Simulation summary

Task: estimate the r²SCAN result for orthorhombic Au3GeBi (space group Imma).
Answer: interband ε2 (0.5 eV) 43, interband ε2 (0.75 eV) 39, interband ε2 (1 eV) 39, interband ε2 (1.25 eV) 38, interband ε2 (1.5 eV) 31 and interband ε2 (2 eV) 22

Task: estimate the r²SCAN result for monoclinic Mg8Pd2Si (space group C2/m).
Answer: interband ε2 (3 eV) 8.6 and interband ε2 (5 eV) 3.5

Task: estimate the r²SCAN result for tetragonal YCu4Si3 (space group P4/mmm).
Answer: interband ε2 (0.5 eV) 39, interband ε2 (0.75 eV) 29, interband ε2 (1 eV) 19, interband ε2 (1.25 eV) 11, interband ε2 (1.5 eV) 10 and interband ε2 (2 eV) 10

Task: estimate the r²SCAN result for monoclinic CaAu4In5 (space group C2/m).
Answer: interband ε2 (3 eV) 8.0 and interband ε2 (5 eV) 3.6

Task: estimate the r²SCAN result for Ba4Pt3Au (space group Pmm2).
Answer: interband ε2 (3 eV) 13 and interband ε2 (5 eV) 5.0

Task: estimate the r²SCAN result for monoclinic NiCuZn (space group C2/c).
Answer: interband ε2 (0.5 eV) 39, interband ε2 (0.75 eV) 23, interband ε2 (1 eV) 26, interband ε2 (1.25 eV) 24, interband ε2 (1.5 eV) 20 and interband ε2 (2 eV) 16

Q: What does r²SCAN give for hexagonal Hf4SnPN2 (space group P-6m2)?
A: The interband ε2 (3 eV) is 15 and the interband ε2 (5 eV) is 8.5.

Task: estimate the r²SCAN result for tetragonal LaY2AlN (space group P4/mmm).
Answer: interband ε2 (0.5 eV) 3.0, interband ε2 (0.75 eV) 4.8, interband ε2 (1 eV) 9.1, interband ε2 (1.25 eV) 22, interband ε2 (1.5 eV) 30 and interband ε2 (2 eV) 17